DFT results

At the r²SCAN+rVV10 level, Ba$_3$PN [P6$_3$/mmc] shows a barium 5p occupation number per atom of 5.9, a centroid of the occupied Ba 5p PDOS (E$_{VBM}$ = 0) of -13.15 eV, a phosphorus 3p occupation number per atom of 4.8, a centroid of the occupied P 3p PDOS (E$_{VBM}$ = 0) of -1.01 eV, a nitrogen 2p occupation number per atom of 4.7 and a centroid of the occupied N 2p PDOS (E$_{VBM}$ = 0) of -1.30 eV.

According to r²SCAN, MgAg$_6$Zn$_5$ [Cmmm] has a silver 4d occupation number per atom of 9.9, a silver 4d band centre (filled states only, Fermi level at zero) of -5.42 eV, a zinc 3d occupation number per atom of 10 and a zinc 3d band centre (filled states only, Fermi level at zero) of -7.81 eV.

At the r²SCAN level, Sc$_2$Rh$_4$GaSn [R-3m] shows a gallium 4p occupation number per atom of 2.3, a gallium 4p band centre (filled states only, Fermi level at zero) of -3.78 eV, a tin 5s occupation number per atom of 1.3, a tin 5s band centre (filled states only, Fermi level at zero) of -8.97 eV, a tin 5p occupation number per atom of 2.8 and a tin 5p band centre (filled states only, Fermi level at zero) of -4.31 eV.

At the r²SCAN level, Zr$_3$Fe$_4$Ge$_2$Si$_2$ [Immm] shows a germanium 4p occupation number per atom of 3.1, a germanium 4p band centre (filled states only, Fermi level at zero) of -3.38 eV, a silicon 3p occupation number per atom of 3.2 and a silicon 3p band centre (filled states only, Fermi level at zero) of -3.79 eV.

At the r²SCAN level, Cs$_2$AlTe$_3$O$_{12}$ [R-3m] shows a cesium 5p occupation number per atom of 6.0, a cesium 5p band centre (filled states only, Fermi level at zero) of -5.54 eV, an aluminum 3p occupation number per atom of 0.7, an aluminum 3p band centre (filled states only, Fermi level at zero) of -4.38 eV, a tellurium 5s occupation number per atom of 0.7 and a tellurium 5s band centre (filled states only, Fermi level at zero) of -9.94 eV.

According to r²SCAN, Y$_2$PtZn [Fm-3m] has an yttrium 4d occupation number per atom of 2.3, an yttrium 4d band centre (filled states only, Fermi level at zero) of -2.39 eV, a platinum 5d occupation number per atom of 9.0, a platinum 5d band centre (filled states only, Fermi level at zero) of -3.47 eV, a zinc 3d occupation number per atom of 9.9 and a zinc 3d band centre (filled states only, Fermi level at zero) of -7.49 eV.

At the r²SCAN level, Nd$_2$(HPO$_3$)$_3$·H$_2$O [P2$_1$/c] shows a neodymium 5d occupation number per atom of 1.1, a centroid of the occupied Nd 5d PDOS (E$_{VBM}$ = 0) of -3.03 eV, a hydrogen 1s occupation number per atom of 0.8, a centroid of the occupied H 1s PDOS (E$_{VBM}$ = 0) of -4.24 eV, a phosphorus 3p occupation number per atom of 1.4 and a centroid of the occupied P 3p PDOS (E$_{VBM}$ = 0) of -4.84 eV.

According to r²SCAN, La$_2$Au$_3$ZnAl$_4$ [P-4m2] has a zinc 3d occupation number per atom of 9.9, a zinc 3d band centre (filled states only, Fermi level at zero) of -7.46 eV, an aluminum 3p occupation number per atom of 2.4 and an aluminum 3p band centre (filled states only, Fermi level at zero) of -2.83 eV.

According to r²SCAN, Zr$_4$Co$_3$Si [Pm] has a zirconium 4d occupation number per atom of 3.1, a zirconium 4d band centre (filled states only, Fermi level at zero) of -2.07 eV, a cobalt 3d occupation number per atom of 7.9, a cobalt 3d band centre (filled states only, Fermi level at zero) of -1.94 eV, a silicon 3p occupation number per atom of 3.1 and a silicon 3p band centre (filled states only, Fermi level at zero) of -3.11 eV.

According to r²SCAN, TbAgSe$_2$ [I4$_1$md] has a silver 4d occupation number per atom of 9.9, a centroid of the occupied Ag 4d PDOS (E$_{VBM}$ = 0) of -3.76 eV, a terbium 5d occupation number per atom of 1.8, a selenium 4p occupation number per atom of 4.8 and a centroid of the occupied Se 4p PDOS (E$_{VBM}$ = 0) of -3.14 eV.

At the r²SCAN+U level, MnTi$_2$O$_5$ [C2/c] shows a manganese 3d occupation number per atom of 5.1, a centroid of the occupied Mn 3d PDOS (E$_{VBM}$ = 0) of -2.55 eV, a titanium 3d occupation number per atom of 1.9, a centroid of the occupied Ti 3d PDOS (E$_{VBM}$ = 0) of -4.70 eV, an oxygen 2p occupation number per atom of 5.0 and a centroid of the occupied O 2p PDOS (E$_{VBM}$ = 0) of -4.00 eV.

According to r²SCAN+rVV10, Fr$_2$Mg$_2$Po$_3$ [C2/m] has a polonium 6p occupation number per atom of 5.3 and a centroid of the occupied Po 6p PDOS (E$_{VBM}$ = 0) of -1.72 eV.

According to r²SCAN+U, Ba$_2$Mn$_2$TiSi$_2$O$_9$(PO$_4$) [P-1] has a silicon 3p occupation number per atom of 0.9, a centroid of the occupied Si 3p PDOS (E$_{VBM}$ = 0) of -5.66 eV, a phosphorus 3p occupation number per atom of 1.0, a centroid of the occupied P 3p PDOS (E$_{VBM}$ = 0) of -4.41 eV, an oxygen 2p occupation number per atom of 5.1 and a centroid of the occupied O 2p PDOS (E$_{VBM}$ = 0) of -3.45 eV.

At the r²SCAN level, BaCu$_2$In [P6$_3$/mmc] shows an indium 5p occupation number per atom of 3.2 and an indium 5p band centre (filled states only, Fermi level at zero) of -2.19 eV.

At the r²SCAN level, L21 Fe$_2$VSn shows a tin 5p occupation number per atom of 3.3 and a tin 5p band centre (filled states only, Fermi level at zero) of -4.36 eV.

At the r²SCAN+U level, Bi2FePdO6 [P21/c] shows a palladium 4d occupation number per atom of 8.2, a centroid of the occupied Pd 4d PDOS (E$_{VBM}$ = 0) of -3.45 eV, an oxygen 2p occupation number per atom of 5.0 and a centroid of the occupied O 2p PDOS (E$_{VBM}$ = 0) of -3.66 eV.